Calculated properties

Calculations on a Ga atom (bonded to 5 O; 3.51 Å from the defect) at an O vacancy with one H 4.1 Å away (charge +1; as H on metal; the missing O was bonded to 3 Ga; the metals nearest to the vacant site are Ga at 2.2 Å, Ga at 2.6 Å, Ga at 2.9 Å, Ga at 3.1 Å and Ga at 3.1 Å) in amorphous In-Ga oxide (In:Ga = 1:5) with DFT (r2SCAN) (remark: not checked against measurements; a learned potential made the glass; without the cell's charged background, about 0.2 eV higher per unit of positive charge; with the core hole its sign may differ) yield an initial-state Ga 1s core-level shift (CLS) from the mean Ga binding energy in the defect-free film of -0.22 eV and a Ga 1s binding energy shift without final-state effects, relative to the same atom in the absence of the defect of -0.35 eV.